Calculated properties

crystal & system & theory & remark & energy of the segregated solute minus that of the solute on a substitutional site in bulk Cu [eV] \\
\hline
Bi at the Σ9 (114)[1-10] symmetric tilt grain boundary in fcc Cu & substituting for Cu 1.0 Å from the boundary plane, one solute atom per 1.08 nm² & r2SCAN meta-GGA & this method missed its lab check & -0.30 \\